Calculated properties

A (110)-oriented surface of Ag1 Al2 V1 (space group P4/mmm, tetragonal) (slab thickness = 9.7 Å) was studied in DFT (PBEsol), where its DOS near EF (about ±0.2 eV) equals 0.432 states/eV per atom.
Within r2SCAN meta-GGA, Ge2 Mn1 Sc2 (space group P4/mbm, tetragonal) (remark: not the ground state) is found to have a DOS near EF (about ±0.2 eV) of 0.547 states/eV per atom, a spin polarization near EF of -15.49 % and a maximum local spin moment of 3.920 μ_B.
Within r2SCAN meta-GGA, a (100)-oriented surface of Au1 Cu1 Zr1 (space group I4mm, tetragonal) (slab thickness = 6.8 Å) is found to have a DOS near EF (about ±0.2 eV) of 0.800 states/eV per atom.
A (110)-oriented surface of Cu1 Gd1 (space group Pm3̄m, cubic) (slab thickness = 12.2 Å) was studied in HSEsol, where its DOS near EF (about ±0.2 eV) equals 0.698 states/eV per atom, its spin polarization near EF equals 15.26 % and its maximum local spin moment equals 7.324 μ_B.
Within HSE06 hybrid DFT, Ga1 Ni1 Ru1 V1 (space group I4̄m2, tetragonal) is found to have a DOS near EF (about ±0.2 eV) of 0.179 states/eV per atom and a Fermi velocity averaged over the Fermi surface of 2.723 10⁵ m/s.
A (112̄0)-oriented surface of C1 Hf2 Sb1 (space group R3̄m, rhombohedral) (slab thickness = 6.8 Å) was studied in rev-vdW-DF2, where its DOS near EF (about ±0.2 eV) equals 0.489 states/eV per atom.
Ga1 Ti3 (space group Pm3̄m, cubic) was studied in HISS, where its DOS near EF (about ±0.2 eV) equals 0.716 states/eV per atom.
A (110)-oriented surface of Ag1 Au1 Ca1 In1 (space group F4̄3m, cubic) (slab thickness = 9.8 Å) was studied in SG4 (remark: doubtful), where its DOS near EF (about ±0.2 eV) equals 0.501 states/eV per atom.
Within rVV10, a sheet of Ni3GeTe2 (space group P63/mmc) (1 layer) is found to have a DOS near EF (about ±0.2 eV) of 0.634 states/eV per atom.
A (110)-oriented surface of Fe1 Mo1 Ti2 (space group P4/mmm, tetragonal) (slab thickness = 8.5 Å) was studied in DFT (PBEsol), where its DOS near EF (about ±0.2 eV) equals 1.308 states/eV per atom.
Within SOGGA, the (100) surface of Nb6WPt (space group I4/mmm) (11.4 Å film) is found to have a DOS near EF (about ±0.2 eV) of 0.998 states/eV per atom.
A (112̄0)-oriented surface of Ag2 Pd1 Sn1 (space group P6̄m2, hexagonal) (slab thickness = 4.5 Å) was studied in r²SCAN+SOC (remark: doubtful), where its DOS near EF (about ±0.2 eV) equals 0.511 states/eV per atom.
Within DFT (PBEsol), a (001)-oriented surface of Ca1 La4 N4 (space group I4/m, tetragonal) (slab thickness = 10.5 Å) is found to have a DOS near EF (about ±0.2 eV) of 0.560 states/eV per atom.
Within vdW-DF-cx, a (001)-oriented surface of Cu2 Pd1 (space group I4/mmm, tetragonal) (slab thickness = 13.4 Å) is found to have a DOS near EF (about ±0.2 eV) of 0.307 states/eV per atom.
Within vdW-DF-cx, the (110) surface of ScZr4Ru5 (space group P4/mmm) (6.8 Å film) is found to have a DOS near EF (about ±0.2 eV) of 1.022 states/eV per atom.
A (110)-oriented surface of Al5 Ni4 Ta1 (space group P4/mmm, tetragonal) (slab thickness = 6.0 Å) was studied in HSE06 hybrid DFT (remark: doubtful), where its DOS near EF (about ±0.2 eV) equals 0.413 states/eV per atom.
Ca4 In5 Y1 (space group P4/mmm, tetragonal) was studied in r2SCAN meta-GGA, where its DOS near EF (about ±0.2 eV) equals 0.429 states/eV per atom.
A (101)-oriented surface of Co1 P1 Ta4 (space group P4/mcc, tetragonal) (slab thickness = 7.7 Å) was studied in r²SCAN+rVV10, where its DOS near EF (about ±0.2 eV) equals 0.839 states/eV per atom.
A (101̄0)-oriented surface of Ga2 La1 Pd2 Sc1 (space group P3̄m1, trigonal) (slab thickness = 15.4 Å) was studied in BLYP, where its DOS near EF (about ±0.2 eV) equals 0.844 states/eV per atom.
A (100)-oriented surface of Ca1 Co2 Sn2 (space group I4/mmm, tetragonal) (slab thickness = 4.2 Å) was studied in vdW-DF-cx+SOC, where its DOS near EF (about ±0.2 eV) equals 1.205 states/eV per atom, its maximum local spin moment equals 1.104 μ_B and its maximum absolute m_orb over all atomic sites equals 0.115 μ_B.
A (101̄1)-oriented surface of Ag4 Au1 (space group R3̄m, rhombohedral) (slab thickness = 4.9 Å) was studied in HSE06 hybrid DFT, where its DOS near EF (about ±0.2 eV) equals 0.251 states/eV per atom.
Within DFT (PBEsol), a thin (100)-oriented layer of Al1 Cu8 (slab thickness ca. 8 Å, Miller indices {110} in the underlying cubic lattice, Ni substitution at the outermost Cu positions) (remark: doubtful) is found to have a DOS near EF (about ±0.2 eV) of 0.822 states/eV per atom.
Within DFT-LDA, a (110)-oriented surface of ordered Ba₀.₅Ca₀.₅Au (space group Fm3̄m, cubic) (slab thickness = 10.7 Å) (remark: doubtful) is found to have a DOS near EF (about ±0.2 eV) of 0.651 states/eV per atom.
A (010)-oriented surface of Al1 Au2 (space group Cmc2₁, orthorhombic) (slab thickness = 13.3 Å) was studied in DFT (PBEsol), where its DOS near EF (about ±0.2 eV) equals 0.253 states/eV per atom.
A (001)-oriented surface of Co1 La1 Sr1 (space group Cmcm, orthorhombic) (slab thickness = 9.8 Å) was studied in DFT (PBEsol), where its DOS near EF (about ±0.2 eV) equals 0.984 states/eV per atom.
Pt1 Rh1 W1 (space group I4mm, tetragonal) was studied in r²SCAN+rVV10, where its DOS near EF (about ±0.2 eV) equals 0.706 states/eV per atom and its Fermi velocity averaged over the Fermi surface equals 5.317 10⁵ m/s.
La4Ir2Rh (space group C2/m) was studied in r2SCAN meta-GGA, where its DOS near EF (about ±0.2 eV) equals 0.587 states/eV per atom.
Within r2SCAN meta-GGA, a thin (112̄0)-oriented layer of S1 Sc2 Si1 (slab thickness ca. 7 Å, Miller indices {110} in the underlying cubic lattice, Y substitution at the outermost Sc positions) (remark: doubtful) is found to have a DOS near EF (about ±0.2 eV) of 0.351 states/eV per atom.
Within N12, a (112̄0)-oriented surface of Cu1 Lu1 Si1 (space group P6₃/mmc, hexagonal) (slab thickness = 8.1 Å) (remark: doubtful) is found to have a DOS near EF (about ±0.2 eV) of 0.300 states/eV per atom.
A (100)-oriented surface of Nb2 Pd1 Si2 (space group P4/mbm, tetragonal) (slab thickness = 9.6 Å) was studied in DFT (PBEsol), where its DOS near EF (about ±0.2 eV) equals 0.800 states/eV per atom.
Ag1 Sb2 Te4 (space group R3̄m, rhombohedral) was studied in rVV10, where its DOS near EF (about ±0.2 eV) equals 0.606 states/eV per atom, its G_Hill equals 13.31 GPa, its isotropic Young's modulus in the Voigt–Reuss–Hill (VRH) scheme equals 36.18 GPa, its c11 equals 64.24 GPa, its c12 equals 35.14 GPa and its c13 equals 34.18 GPa.
A (110)-oriented surface of Hf1 Mn2 Nb1 (space group P4/mmm, tetragonal) (slab thickness = 4.3 Å) was studied in DFT (PBEsol), where its DOS near EF (about ±0.2 eV) equals 1.355 states/eV per atom, its spin polarization near EF equals -39.71 % and its maximum local spin moment equals 1.734 μ_B.